Calculated properties

compound	system	functional	remark	result
amorphous SiO2 with 4.1 OH per nm²	inhibitor layer of trichloro(propyl)silane (bound by Si(nPr)Cl3 + H* → SiC3H7Cl2* + HCl), 1.45 nm² cell	rev-vdW-DF2//r²SCAN+rVV10	r2SCAN+rVV10 missed its lab check on layers' densities and losses; one patch of a glass that a learned potential made; the slab has a lower form; this layer may not form	reaction energy per added molecule (from 0 to 0.7 per nm²) -0.65 eV; reaction energy per added molecule (from 0.7 to 1.4 per nm²) -0.45 eV; reaction energy per added molecule (from 1.4 to 2.1 per nm²) -0.40 eV; reaction energy per added molecule (from 2.1 to 2.8 per nm²) -0.13 eV; reaction energy per added molecule (from 2.8 to 3.4 per nm²) 0.22 eV
a-Al2O3 with an OH site density of 7.2 sites/nm²	inhibitor layer of trimethoxy(phenyl)silane (bound by SiPh(OMe)3 + H* → SiC8H11O2* + CH4O), 1.11 nm² periodic slab model	ωB97M-V//r²SCAN+rVV10	r2SCAN+rVV10 missed its lab check on layers' densities and losses; one patch of a glass that a learned potential made; sensitive to the site; the full layer is bonded otherwise than a lone molecule; the slab has a lower form	reaction energy per added molecule (from 1.8 to 2.7 per nm²) -0.57 eV; reaction energy per added molecule (from 2.7 to 3.6 per nm²) 0.36 eV
bare Mo(110)	inhibitor layer of butyltrihydroxysilane (bound by Si(nBu)(OH)3 → SiC4H11O3* + ½ H2), 1.54 nm² cell	RPBE//r²SCAN+rVV10	r2SCAN+rVV10 missed its lab check on layers' densities and losses	reaction energy per added molecule (from 3.9 to 4.6 per nm²) 0.01 eV
clean Cu(111) single-crystal surface	ordered monolayer of the sulfonic acid C4H10O3S (R-SO3H → RSO3* + ½ H2, R = butyl)	BEEF-vdW on rev-vdW-DF2 geometries	not checked against measurements; a small difference, which magnifies errors	reaction energy per added molecule (on going from 3.64 to 4.55 per nm², negative if favourable) -1.0 eV; reaction energy per added molecule (on going from 4.55 to 5.21 per nm², negative if favourable) 0.8 eV